DFT results

SevenNet-0 (machine-learned potential) run on Zr3NbFe2 (P4/mmm, no. 123) finished: minimum optical phonon frequency ω_min at the Γ point (imaginary modes negative) = 54.39 1/cm
r²SCAN run on W6Si3C2N (P2, no. 3), -0.5% equibiaxial strain in (001) finished: density of states within about 0.4 eV of the Fermi energy = 0.446 states/eV per atom